Calculated properties

crystal & symmetry & functional & atomic volume [Å³/atom] \\
\hline
Al4Si2SeS & Aem2 & HSE06 & 22.5 \\